| formula | symmetry | case | measured | theory | remark | result |
|---|---|---|---|---|---|---|
| Sc2IrO5 | Cmcm | - | - | r2SCAN meta-GGA | the magnetic order is undecided | largest atomic magnetic moment 0.24 μB; magnetic polarization J 0.06 T; magnitude of the spin polarization at the Fermi level 57 %; magnetic energy difference ΔE = E_other − EFM (lowest-energy other order) 1 meV per magnetic atom |
| Sc3Se3S | P-1 | - | - | r2SCAN+rVV10 | - | magnetization M 0.0 μB/atom |
| Y4ZrSi | C2/m | - | - | r2SCAN meta-GGA | - | mean atomic volume 28 Å3/atom |
| Tl4In2Se5 | P31m | - | - | HSE06+D3 | - | K_HSE06 27 GPa; HSE06 shear modulus G 5 GPa; Young's modulus calculated with HSE06 15 GPa; Debye-averaged speed of sound 0.97 km/s; modulus of rigidity for the most compliant shear plane and direction 2.8 GPa |
| Fe4GeO8 | R3m | - | - | r2SCAN+U | - | mean atomic volume 19 Å3/atom |
| IrSb2O7 | Pnma | without spin polarization | - | r2SCAN+rVV10 | - | mean atomic volume 11 Å3/atom |
| Cr2SnSe5 | P-1 | - | - | r2SCAN+rVV10 | - | mean atomic volume 22 Å3/atom |
| Ta3Be16C10 | P4/mmm | - | - | r2SCAN meta-GGA | - | theoretical density 6.04 g cm⁻³; ΔE vs. competing phases 105 meV atom⁻¹; cohesive energy Ec 5.80 eV/atom; electronic DOS g(EF) 0.05 per eV per atom |
| CuPt2ScO6 | P42/nnm | - | - | r2SCAN meta-GGA | - | magnetization M 0.0 μB/atom |
| LiTa12O12 | P4/mmm | - | - | GGA-PBEsol | - | mean atomic volume 12 Å3/atom |
| NiAlSb | Pmmn | - | - | r2SCAN+rVV10 | - | mean atomic volume 19 Å3/atom |
| Sc2Fe | P-1 | (20-1)-oriented surface | - | r2SCAN meta-GGA | - | surface energy γ 1.3 J m⁻² |
| distorted 1T-NbTe2 | - | - | density = 7.6 g/cm³ | r2SCAN+rVV10 | - | theoretical density 7.23 g cm⁻³; ΔE vs. competing phases -52 meV atom⁻¹; cohesive energy Ec 4.47 eV/atom; electronic DOS g(EF) 0.37 per eV per atom |
| Ba2Fe3O7 | Cmc21 | - | - | r2SCAN meta-GGA | - | theoretical density 4.01 g cm⁻³; ΔE vs. competing phases 150 meV atom⁻¹; cohesive energy Ec 5.23 eV/atom |
| Cr2TiN2 | C2/m | - | - | r2SCAN meta-GGA | - | magnetization M 0.0 μB/atom |
| Nb3As | P42/n | - | - | r2SCAN meta-GGA | - | ΔEf -0.5 eV/atom |